Calculated properties

- ZrVP [I4/mmm]: r²SCAN photon-energy span of the hyperbolic band 0.00 eV, C* value in CIELAB colour space 3, L* 80, a* value -2, b* value 1, lowest principal plasma energy 3.10 eV
- La3ThAs4 [Pm-3m]: r²SCAN net magnetic moment μ 0.00 μB per atom
- Na2SbAsTe4 [P1]: r²SCAN net magnetic moment μ 0.00 μB per atom
- Ba6N3H2I [P-3m1]: r2SCAN+rVV10 cell volume per atom 26.1 A^3/atom
- MnIr4 [I4/m]: r²SCAN ΔHf -0.19 eV per atom
- Li2MgPH [P4/mbm]: r2SCAN+rVV10 theoretical smallest valence-to-conduction band separation at the same k-point 1.18 eV
- Na2MgP [P4/nmm]: GGA-PBEsol net magnetic moment μ 0.00 μB per atom
- LuIrH3 [Pm-3m]: r²SCAN net magnetic moment μ 0.00 μB per atom
- Heusler LiNi2Ge: r²SCAN density 7.38 g/cm³, formation energy with respect to competing phases 6 meV/atom, cohesion energy 4.01 eV per atom, Fermi-level density of states 0.59 per eV per atom
- LiZn2 [Fd-3m]: r²SCAN net magnetic moment μ 0.00 μB per atom
- anatase-type ZrO2: r²SCAN ε(0) 15.1; vs experiment: ZrO2 (phase not stated): static permittivity 25 (gate dielectric)
- MgMnI5 [Cm]: r2SCAN+rVV10 cell volume per atom 34.5 A^3/atom
- Dy2OS2 [P2_1/c]: r²SCAN (remark: 4f moments left out) net magnetic moment μ 0.00 μB per atom
- InOBr [Pmmn]: an independent-particle absorption spectrum (r2SCAN+rVV10, shifted to HSE06's gap) optical birefringence at 589 nm 0.192, refractive index at a wavelength of 589 nm 2.02, theoretical optical absorption edge minus bandgap 0.25 eV
- BeAl2S4 [I-42m]: r²SCAN ε(0) 7.3
- NaZn2ScO4 [R3m]: HSE net magnetic moment μ 0.00 μB per atom
- LaTcSi3 [I4mm]: GGA-PBEsol cell volume per atom 18.2 A^3/atom
- LiCuZn2 [Pmma]: r²SCAN ΔHf -0.14 eV per atom
- DyIr3B2 [P6/mmm]: r2SCAN with the coupling to phonons electronic specific heat coefficient γ calculated with r2SCAN 8.49 mJ/(mol K²)
- LiMgPtGe [F-43m]: r²SCAN lowest principal plasma energy 6.44 eV, flat-surface solar absorptance 38 %, −ε1/ε2 at 532 nm 0.00, optical reflectance for 532 nm light 15 %, visible light transmittance of a film 10 nm thick 75 %, polarization contrast in reflectance at 532 nm 0 points
- GaRhO3 [P6_3/mmc], temperature: 300: Boltzmann equation in r2SCAN mean phonon thermal conductivity at 300 K calculated with the r2SCAN functional 66.2 W/mK, lattice thermal conductivity along the least conductive direction at 300 K (BTE, r2SCAN) 41.40 W/mK, ratio of largest to smallest principal lattice thermal conductivity at 300 K from the phonon Boltzmann equation at the r²SCAN level 1.90, mean relative spectral width of the phonon modes at 300 K from Boltzmann transport theory at the r²SCAN level 0.7 %, wave-like tunneling fraction of the lattice thermal conductivity at 300 K from the Boltzmann transport equation with r2SCAN 0.0 %
- BaPoO3 [Pnma]: r2SCAN+rVV10 ΔHf -2.03 eV per atom
- sulvanite-type Cu3TaS4 [P-43m], temperature: 300: r²SCAN κL along the highest-κ direction at 300 K (r2SCAN, BTE) 5.05 W/mK, directionally averaged lattice thermal conductivity κl at 300 K for a monoisotopic composition (Peierls–Boltzmann equation, r2SCAN) 5.09 W/mK, τ_4ph⁻¹/τ_tot⁻¹ for heat-carrying modes (r2SCAN-BTE, T = 300 K) 11 %, phonon MFP at 50% of cumulative κL at 300 K from the Boltzmann transport equation with r2SCAN 76.2 nm
- Ca2AuIn [Fm-3m]: r2SCAN, from the optical spectrum ωp,intra 6.51 eV